- HfTi3As2P2 in P3m1, #156, (11-20) slab, t_film = 3.6 Å: PET-MAD-S 1.6 (machine-learned potential) surface energy per unit area 1.4 J/m^2
- Ba2NiN2 in I4/mmm, #139, (001) slab, t_film = 18.9 Å: PBEsol+SOC (remark: doubtful: it includes the strain energy of another functional's geometry) surface energy per unit area 0.6 J/m^2
- W4Mo5 in I4/mmm, #139, (110) slab, t_film = 6.7 Å: DFT-LDA (remark: doubtful: it includes the strain energy of another functional's geometry) surface energy per unit area 3.5 J/m^2
- Na2AgPO4 in I-42m, #121, (100) slab, t_film = 7.2 Å: DFT (r2SCAN) surface energy per unit area 1.0 J/m^2